| compound | case | functional | remark | total electron-impact ionization cross section at 15 eV [Å²] | total electron-impact ionization cross section at 20 eV [Å²] | total electron-impact ionization cross section at 30 eV [Å²] | total electron-impact ionization cross section at 50 eV [Å²] | total electron-impact ionization cross section at 70 eV [Å²] | total electron-impact ionization cross section at 100 eV [Å²] |
|---|---|---|---|---|---|---|---|---|---|
| gaseous InFCl2 | name: dichlorofluoroindium | binary-encounter-Bethe (BEB) theory on Hartree-Fock orbitals with an ωB97M-V threshold | not checked against measurements | 0.751 | 2.97 | 6.07 | 9.02 | 9.87 | 9.90 |
| gaseous InF2(OH) | name: difluoro(hydroxo)indium | binary-encounter-Bethe (BEB) theory on Hartree-Fock orbitals with an ωB97M-V threshold | not checked against measurements | 0.179 | 1.13 | 3.12 | 5.52 | 6.57 | 7.07 |
| gaseous OsF6 | name: osmium hexafluoride | binary-encounter-Bethe (BEB) theory on Hartree-Fock orbitals with an ωB97M-V threshold | not checked against measurements; its ionization threshold is unsure; Hartree-Fock's electronic state may differ from DFT's | 0.0857 | 0.426 | 2.90 | 6.18 | 7.76 | 8.70 |